| compound | symmetry | theory | interband contribution to ε2 at 3 eV | interband contribution to ε2 at 5 eV |
|---|---|---|---|---|
| Sc₃Ir₄Zn | R3̄m | DFT-r2SCAN | 9.6 | 16 |
| β-ThSi₂ | - | DFT-r2SCAN | 8.7 | 10 |